{"compound": "gaseous SnCl3(OiPr)⁻", "system": "doublet, anion of: trichloro(isopropoxo)tin", "method": "ωB97X-D3(BJ)", "Hirshfeld charge on Sn [e]": 0.41, "lowest Cl Hirshfeld atomic charge [e]": -0.36, "max. Hirshfeld charge on one Cl atom [e]": -0.31, "Hirshfeld charge of the isopropoxy group [e]": -0.38, "Hirshfeld spin population on the Sn atom": 0.45, "min. Hirshfeld spin on one Cl atom": 0.09}
{"compound": "gaseous SnCl(NMe2)2⁺", "system": "singlet, cation of: chlorobis(dimethylamido)tin", "method": "ωB97X-D3(BJ)", "remark": "a ground state's spin is unsure", "Hirshfeld charge on Sn [e]": 0.83, "Hirshfeld charge on Cl [e]": -0.06, "Hirshfeld partial charge on each N(CH3)2 ligand [e]": 0.11}
{"compound": "gaseous SnEt3Cl⁻", "system": "doublet, anion of: chlorotriethyltin", "method": "ωB97X-D3(BJ)", "Hirshfeld charge on Sn [e]": 0.27, "least positive Hirshfeld charge on one ethyl ligand [e]": -0.27, "most positive Hirshfeld charge on one ethyl ligand [e]": -0.24, "Hirshfeld charge on Cl [e]": -0.50, "Hirshfeld spin population on the Sn atom": 0.56, "lowest Hirshfeld spin population on one ethyl ligand": 0.04}
{"compound": "gaseous SnCp⁻", "system": "triplet, rearranged, anion of: (cyclopentadienyl)tin", "method": "ωB97X-D3(BJ)", "Hirshfeld charge on Sn [e]": -0.38, "Hirshfeld spin population on the Sn atom": 1.77}
{"compound": "gaseous Sn(SiH3)3⁺", "system": "singlet, cation of: tris(silyl)tin", "method": "ωB97X-D3(BJ)", "Hirshfeld charge on Sn [e]": 0.46, "Hirshfeld charge on each silyl ligand [e]": 0.18}
{"compound": "gaseous SnBrI2⁻", "system": "singlet, anion of: bromodiiodotin", "method": "ωB97X-D3(BJ)", "Hirshfeld charge on Sn [e]": 0.10, "Hirshfeld charge on Br [e]": -0.37, "Hirshfeld charge q(I) per atom [e]": -0.36}
{"compound": "gaseous SnF4(py)⁻", "system": "doublet, anion of: tetrafluoro(pyridine)tin", "method": "ωB97X-D3(BJ)", "Hirshfeld charge on Sn [e]": 0.45, "lowest F Hirshfeld atomic charge [e]": -0.38, "max. Hirshfeld charge on one F atom [e]": -0.36, "Hirshfeld charge on the pyridine ligand [e]": 0.04, "Hirshfeld spin population on the Sn atom": 0.59, "min. Hirshfeld spin on one F atom": 0.01}
{"compound": "gaseous SnOF2⁻", "system": "doublet, anion of: difluorooxotin", "method": "ωB97X-D3(BJ)", "Hirshfeld charge on Sn [e]": 0.30, "Hirshfeld charge on O [e]": -0.52, "Hirshfeld charge q(F) per atom [e]": -0.39, "Hirshfeld spin population on the Sn atom": 0.36, "Hirshfeld spin population on the O atom": 0.55, "Hirshfeld spin population ρ_spin of each F": 0.04}